Calculated properties

crystal	space group	system	method	remark	result
hydroxyl-terminated α-Al2O3(0001) (15.3 μ-OH/nm²)	-	band of the symmetric Al-O stretch of OH bonded to two Al and Ru (mixed with the Al-O stretch of O bonded to two Al and Ru; one mode per cell) at the reacting site after the step O-H* + RuCp2 → O-Ru(C5H5)* + CpH, A_cell = 1.4 nm²	PBEsol	such values missed their lab check in r2SCAN+rVV10; the product may have lower forms; less sure, as it couples to atoms that were held	harmonic wavenumber 624 cm-1
wurtzite GaN	P63mc	Al on Ga's site next to interstitial Be, charge +2, Cs symmetry, local vibrational mode: the 6th highest of 10 found about its light atoms, in a phonon gap	r2SCAN	its lab check passed, but had no case like this; further local modes may be missing	harmonic wavenumber 468 cm-1; harmonic wavenumber (¹⁵N in place of ¹⁴N at an N 1.67 Å from the defect's Be) 463 cm-1
cubic InP	F-43m	substitutional beryllium impurity at the indium site next to a substitutional nitrogen impurity at the phosphorus site (Be_In–N_P), charge +2, Cs symmetry, local vibrational mode: the 3rd highest of 9 found about its light atoms, an asymmetric P-Be-P stretch	HSE06 at r2SCAN's lattice	-	harmonic wavenumber (64-site cell, one k-point) 590 cm-1
4H-SiC	-	substitutional chlorine impurity at the carbon site next to oxygen in an interstitial position (Cl_C–O_i), 4H polytype, charge +1, Cs symmetry, local vibrational mode: the only one, an asymmetric Si-O-Si stretch	RPBE at r2SCAN's lattice	the structure may be metastable in r2SCAN; may depend on the cell's size and k-points	harmonic wavenumber 1052 cm-1
cubic MgO	Fm-3m	substitutional boron impurity at the magnesium site next to the magnesium vacancy (B_Mg–V_Mg), charge -1, Cs symmetry, local vibrational mode: the 2nd highest of 4	r2SCAN	its lab check passed, but had no case like this	harmonic wavenumber 1038 cm-1; harmonic wavenumber (¹⁰B in place of ¹¹B at the defect's B) 1071 cm-1
amorphous InGaZnO4 with 6.9 OH per nm²	-	gain peak (mostly the O-H stretch of hydrogen-bonded OH bonded to Ga and In) in the infrared difference spectrum (after less before, reacting groups only, field normal to the surface, 20 cm-1 line width) of the step O-SiH3* + H2O → O-SiH2(OH)* + H2 (earlier: SiH3(NiPr2) binds at O-H and loses NiPr2 as HNiPr2), 1.2 nm² cell	r2SCAN+rVV10	such values missed their lab check in r2SCAN+rVV10; one small patch, and a learned potential made the glass; the product may have lower forms	harmonic wavenumber 3216 cm-1
monoclinic HfO2(001) surface after amination, with 3.8 bridging NH2 per nm² and 3.8 bridging OH per nm²	-	band of the bend of OH bonded to two Hf (the 2nd highest in wavenumber of 3 such; one mode per cell) at the reacting site after the step N-H* + MoO2Cl2 → N-MoO2Cl* + HCl, A_cell = 1.1 nm²	rev-vdW-DF2	such values missed their lab check in r2SCAN+rVV10; the product may have lower forms	harmonic wavenumber 1207 cm-1
β-Si3N4(0001) with 6.0 NH2/nm² and 6.0 NH/nm²	-	band of the antisymmetric N-H stretch of NH2 bonded to Si (one mode per cell) at the reacting site after the step N-HfCl(NH2)2* + NH3 → N-Hf(NH2)3* + HCl (earlier: HfCl4 binds at N-H and loses Cl as HCl, then NH3 replaces the grafted group's Cl with NH2, releasing HCl (twice)), A_cell = 1.5 nm²	PBEsol	such values missed their lab check in r2SCAN+rVV10; the product may have lower forms	harmonic wavenumber 3495 cm-1
hydroxylated α-cristobalite SiO2(101) (single silanols, 4.9 OH/nm²)	-	band of the bend of CH bonded to two C and Zr (mixed with the rock of CH3 bonded to N; the 3rd highest in wavenumber of 6 such; 2 modes per cell) at the reacting site after the step O-SiMe3* + ZrCp(NMe2)3 → O-Zr(C5H5)(NMe2)2* + SiMe3(NMe2) (earlier: SiMe3(NMe2) binds at O-H and loses NMe2 as HNMe2), A_cell = 1.6 nm²	rev-vdW-DF2	such values missed their lab check in r2SCAN+rVV10; the product may have lower forms	harmonic wavenumber (intensity-weighted mean) 1064 cm-1
InAs(110) (bare)	-	band of the antisymmetric deformation of CH3 bonded to Si (mixed with the antisymmetric deformation of CH3 bonded to N; 7 modes per cell) at the reacting site after the step SiMe3(NMe2) → SiMe3* + NMe2*, A_cell = 1.6 nm²	PBEsol	the product may have lower forms	harmonic wavenumber (intensity-weighted mean) 1368 cm-1
bare Ru(0001)	-	band of the C-C stretch of CH3 bonded to C (2 modes per cell) at the reacting site after the step ZnEt2 → ZnEt* + Et*, 1.0 nm² cell	rev-vdW-DF2	such values missed their lab check in r2SCAN+rVV10; the product may have lower forms	harmonic wavenumber (intensity-weighted mean) 973 cm-1
hydroxylated hexagonal La2O3(0001) with 10.0 × 10¹⁴ OH per cm²	-	band of the bend of OH bonded to three La (the 3rd highest in wavenumber of 4 such; 2 modes per cell) at the reacting site before the step O-H* + HfCl4 → O-HfCl3* + HCl, A_cell = 1.2 nm²	PBEsol	such values missed their lab check in r2SCAN+rVV10; one of several forms of this termination	harmonic wavenumber (intensity-weighted mean) 583 cm-1
Ge(100)-(2×1), with one SH and one H on each dimer, and every SH on the same side of the row	-	band of the Ge-S stretch of S bonded to Ge and Hf (mixed with the Hf-S stretch of S bonded to Ge and Hf; one mode per cell) at the reacting site after the step S-H* + HfCl4 → S-HfCl3* + HCl, 1.3 nm² cell	PBEsol	the product may have lower forms	harmonic wavenumber 363 cm-1
zinc-blende ZnS	-	hydrogen in an interstitial position (H_i), charge -1, C2v symmetry, local vibrational mode: the 3rd highest of 3, a bend or wag of H across its bonds to Zn and Zn	HSE06 at r2SCAN's lattice	-	harmonic wavenumber (64-site cell, one k-point) 843 cm-1
Si(110) with adsorbed H covering the rest of the surface	-	band of the P-H stretch of PH2 bonded to Ge (2 modes per cell) at the reacting site after the step PH3(g) → PH2* + H* (at two bonded surface atoms (bare Ge and bare Ge)), A_cell = 1.3 nm²	r2SCAN+rVV10	the product may have lower forms	harmonic wavenumber (intensity-weighted mean) 2382 cm-1; anharmonic wavenumber (Morse estimate) 2291 cm-1; harmonic wavenumber with D in place of H 1709 cm-1
rhombohedral LaAlO3	R-3c	N on O's site, charge +3, C1 symmetry, further mode above the host's phonon bands: the 3rd highest of 3, largest on an O with 2 Al and 3 La as neighbours	r2SCAN	-	harmonic wavenumber 833 cm-1
W(110), with half a layer of O in threefold hollows (2×1)	-	band of the rock of CH3 bonded to N (the highest in wavenumber of 3 such; one mode per cell) at the reacting site after the step SiMe3(NMe2) → SiMe3* + NMe2*, 1.1 nm² cell	PBEsol	such values missed their lab check in r2SCAN+rVV10; the product may have lower forms	harmonic wavenumber 1159 cm-1
tetragonal HfSiO4	I4_1/amd	silicon on the hafnium site next to the hafnium vacancy (Si_Hf–V_Hf), charge -4, C2 symmetry, local vibrational mode: the highest of 3 found about its light atoms, in a phonon gap	r2SCAN	its lab check passed, but had no case like this	harmonic wavenumber 786 cm-1; harmonic wavenumber (³⁰Si in place of ²⁸Si at the defect's Si) 779 cm-1
zinc-blende ZnSe	F-43m	In on Zn's site next to interstitial H, charge 0, C3v symmetry, local vibrational mode: the 2nd highest of 2, a bend or wag of H across its bond to In, 2-fold degenerate	r2SCAN	-	harmonic wavenumber 689 cm-1; harmonic wavenumber (64-site cell, one k-point) 703 cm-1; harmonic wavenumber (D in place of the defect's H) 492 cm-1
cubic GaSb	-	substitutional silicon impurity at the antimony site next to the antimony vacancy (Si_Sb–V_Sb), charge 0, C1 symmetry, local vibrational mode: the highest of 3	r2SCAN	-	harmonic wavenumber 373 cm-1; harmonic wavenumber (64-site cell, one k-point) 378 cm-1; harmonic wavenumber (³⁰Si in place of ²⁸Si at the defect's Si) 363 cm-1
bare Rh(111) surface	-	band of the antisymmetric Rh-N stretch of NH2 bonded to two Rh (2 modes per cell) at the reacting site after the step N2H4 → NH2* + NH2* (N2H4 dissociates at its N-N bond), A_cell = 1.0 nm²	r2SCAN+rVV10	such values missed their lab check in r2SCAN+rVV10; the product may have lower forms	harmonic wavenumber (intensity-weighted mean) 369 cm-1; harmonic wavenumber with D in place of H 339 cm-1